Simulation summary

Within PET-OMat-S (machine-learned potential), InGaNAs in P3m1 is found to have a Voigt–Reuss–Hill shear modulus of 35.34 GPa, an isotropic Young's modulus in the Voigt–Reuss–Hill (VRH) scheme of 92.30 GPa, a c11 of 143.9 GPa, a c12 of 52.51 GPa, a c13 of 38.53 GPa and a c33 of 166.5 GPa.
The (1 0 0) surface plane of low cristobalite (O2Si) (5.1 Å slab) was studied in DFT-PBE, where its computed band gap equals 5.69 eV. In experiments on bulk O2Si (amorphous, fused silica), the band gap is 8.9 eV.
Within DFT-r2SCAN, the (1 1 0) CoNiSi4 surface in I41/amd (5.7 Å slab) is found to have a WF of 4.95 eV.
Within DFT-PBEsol, the (0001) surface of WCoAl in P3112 (8.5 Å film) is found to have a WF of 4.49 eV.
Within DFT (LDA), the (0 0 1) FeS4Ti2 surface in C2/m (5.0 Å slab) (remark: doubtful) is found to have a surface energy σ of 1.83 J m⁻².
Within DFT-PBE, B-type O3Sc2 (remark: doubtful: it includes the strain energy of another functional's geometry) is found to have a formation energy of -3.58 eV per atom. In experiments on O3Sc2 (C-type (bcc), Ia-3), the formation enthalpy is -1909 kJ/mol, or -3.957 eV/atom (298.15 K).
Within DFT-PBE, bismuth-site tin (SnBi) in a sheet of BiSbTe3 (substituted fraction x = 1/4) (remark: doubtful: the moment doesn't fit the electron count, so bands are partly filled on this k-mesh) is found to have a total magnetic moment per cell of 0.777 μB and a highest spin moment of any atom of 0.098 μB.
Within DFT-r2SCAN, a neutral Ge vacancy in Ta2SiGe in Pmm2 (32-atom cell, from the pure elements) is found to have a defect formation enthalpy ΔHf of 2.13 eV.
the (0 1 0) C5HfNb2Ta2 surface in Cm (8.9 Å slab) was studied in DFT-r2SCAN (remark: doubtful), where its density of states N(E) averaged over approximately EF ± 0.2 eV equals 0.295 states/eV per atom.
the (1 0 0) O4TaW surface in P-421m (7.5 Å slab) was studied in DFT-PBE, where its density of states N(E) averaged over approximately EF ± 0.2 eV equals 0.168 states/eV per atom.
The (010) surface of NbMo in Cmmm (9.1 Å film) was studied in DFT-PBEsol, where its density of states N(E) averaged over approximately EF ± 0.2 eV equals 0.902 states/eV per atom.
A neutral tellurium antisite on the selenium site (TeSe) (site 2 of 2) in SeTe2Zn3 in P3m1 (supercell of 36 atoms) was studied in DFT-r2SCAN, where its computed maximum bandgap in the neighbourhood of the Fermi energy equals 1.266 eV and its computed occupied-unoccupied gap equals 1.266 eV.